Q: What does HSE06 (relaxed in HSE06) give for missing oxygen atom in amorphous In-Ga-Sn oxide with In, Ga and Sn in the atomic ratio 4:1:1 (site-averaged) (remark: a learned potential made the glass; not checked against measurements)?
A: The minimum one-hop energy barrier for vacancy migration, charge +2 is 0.71 eV.

Task: estimate the DFT-HSE06 result for O-vacancy defect in an a-In-Sn-O film composition of In:Sn = 9:1 (atomic) (3 In in the first coordination shell of the O site, averaged over 7 sites) (remark: a learned potential made the glass; not checked against measurements).
Answer: minimum one-hop energy barrier for vacancy migration, charge +2 0.64 eV

Task: estimate the HSE06 (relaxed in HSE06) result for an O vacancy filled by one H in amorphous Ga-Sn-Zn oxide, Ga:Sn:Zn atomic ratio 1:2:4 (site-averaged) (remark: a learned potential made the glass; not checked against measurements).
Answer: ΔE‡ of the lowest-barrier hop from H on metal to hydroxyl, defect charge +1 1.40 eV and minimum one-step diffusion barrier for H hopping between metal neighbors in the +1 charge state 1.54 eV

Task: estimate the DFT-r2SCAN result for H interstitial in an amorphous In-Al mixed oxide (In:Al = 2:1 by moles of metal) (site-averaged) (remark: a learned potential made the glass; not checked against measurements).
Answer: lowest single-hop barrier, charge +1, proton hopping to another O 0.70 eV

Q: What does DFT-r2SCAN give for O-site F in amorphous In-Ga mixed oxide ([In]:[Ga] = 1:2) (site-averaged) (remark: a learned potential made the glass; not checked against measurements; a lower hop is often missed; one hop doesn't show how mobile it is; the sites that gave a value needn't be typical)?
A: The minimum single-hop activation energy for F migration, q = +1 is 1.74 eV.

Task: estimate the DFT-HSE06 result for an O vacancy holding one H in amorphous Sn-Zn oxide (Sn:Zn = 1:1) (site-averaged) (remark: a learned potential made the glass; not checked against measurements; in r2SCAN it would probably ionise first at some sites).
Answer: ΔE‡ of the lowest-barrier hop from H on metal to hydroxyl, defect charge +1 0.94 eV

Task: estimate the DFT-HSE06 result for O-vacancy defect in an a-Ga-Zn-O film composition of Ga:Zn = 1:2 (atomic) (site-averaged (4 sites), O site coordinated by 2 Ga + 2 Zn) (remark: a learned potential made the glass; not checked against measurements).
Answer: minimum one-hop energy barrier for vacancy migration, charge +2 0.77 eV